Calculated properties

crystal; space group; case; method; remark; result
Bi₂CuO₆V; No. 12; -; PET-OMat-S (machine-learned potential); -; volume 13 Å³ per atom
GaSiSrZn₂; No. 107; -; DFT-PBEsol; -; volume 19 Å³ per atom
LiHg2BSe4; I-4; +3% biaxial strain in the (001) plane; DFT-PBEsol; doubtful; "mean electronic relative permittivity 10.32; long-wavelength refractive index (mean over directions) 3.213"
silver aluminium diselenide (AgAlSe₂); No. 156; +1.5% axial strain in the [1-100] direction; DFT-r2SCAN; -; lowest optical phonon at the zone centre (negative if imaginary) 39.74 cm⁻¹